Calculated properties

Within HSE06 with spin-orbit coupling where it matters, over all directions, Bi2TiO5 [Pnma] (carriers: electrons) is found to have a me* of 0.72 mₑ.

Within HSE06 with spin-orbit coupling where it matters, over all directions, HgSiF₆ [Fm3̄m] is found to have a me* of 0.60 mₑ.

Within HSE06 with spin-orbit coupling where it matters, over all directions, ordered Ga₁.₅Al₀.₅O₃ [R3̄] (carriers: electrons) is found to have a me* of 0.30 mₑ.

Within r²SCAN, without spin-orbit coupling, over all directions, CuAu₃Ga₂Al₂Te₈ [P4̄] is found to have a me* of 0.07 mₑ.

Within HSE06 with spin-orbit coupling where it matters, Sr₈BiSb₃Se₂ [C2] (carriers: both) is found to have a me* of 0.29 mₑ.

Within HSE06 with spin-orbit coupling where it matters, AlGeSe [R3̄m] is found to have a me* of 0.55 mₑ.

Within HSE06 with spin-orbit coupling where it matters, over all directions, CuGa₂AsS₂ [I4̄m2] is found to have a me* of 0.17 mₑ.

Within r²SCAN, Zr₃SnO₈ [P2] is found to have a me* of 1.26 mₑ.

Cd₂AsBr [Pmc2₁] was studied in r²SCAN+rVV10, where its me* equals 0.14 mₑ.

Within HSE06 with spin-orbit coupling where it matters, over all directions, Zr₂NbTe₇ [I4/mmm] (carriers: electrons) is found to have a me* of 0.44 mₑ.

CeInNSe₂ [R3̄m] (carriers: electrons) was studied in HSE06 with spin-orbit coupling where it matters, over all directions, where its me* equals 24.48 mₑ.

Within r²SCAN, without spin-orbit coupling, over all directions, anatase HfO₂ is found to have a me* of 0.65 mₑ.

PtS₂ [Fd3̄m] was studied in r²SCAN+rVV10, without spin-orbit coupling, over all directions, where its me* equals 0.50 mₑ.

InSiAsS [R3m] (carriers: electrons) was studied in HSE06 without spin-orbit coupling, over all directions, where its me* equals 0.35 mₑ.

Zn₂InOF₅ [Cmmm] was studied in r²SCAN+rVV10, without spin-orbit coupling, over all directions, where its me* equals 0.39 mₑ.

Within HSE06 with spin-orbit coupling where it matters, over all directions, Al2Si7C7N2 [P3m1] is found to have a me* of 0.45 mₑ.

half-Heusler LiMgSb was studied in HSE06 with spin-orbit coupling where it matters, where its me* equals 0.30 mₑ.

Within HSE06 with spin-orbit coupling where it matters, TlDySe₂ [R3̄m] (remark: without spin-orbit coupling) is found to have a me* of 0.66 mₑ.

Within HSE06 with spin-orbit coupling where it matters, 2H-SnS2 [P-3m1] is found to have a me* of 0.46 mₑ.

Sc4C3 [I-43d] was studied in HSE06 with spin-orbit coupling where it matters, over all directions, where its me* equals 0.37 mₑ.

InSiPS [P6₃mc] was studied in HSE06 with spin-orbit coupling where it matters, over all directions, where its me* equals 0.39 mₑ.

SiP [P3̄c1] (carriers: electrons) was studied in HSE06 with spin-orbit coupling where it matters, over all directions, where its me* equals 0.37 mₑ.

Within r²SCAN, LiGaO2 [Pna21] is found to have a me* of 0.42 mₑ.

Within HSE06 with spin-orbit coupling where it matters, over all directions, ZnGaON [R3m] is found to have a me* of 0.22 mₑ.

Within HSE06 with spin-orbit coupling where it matters, Ca₂PbS₃ [Cmcm] (carriers: both) is found to have a me* of 0.19 mₑ.

Within HSE06 with spin-orbit coupling where it matters, over all directions, As₂Se₃ [Pnma] (carriers: electrons) is found to have a me* of 0.30 mₑ. As measured, As2Se3 (phase not stated) has an electron mass of 0.36 m_e.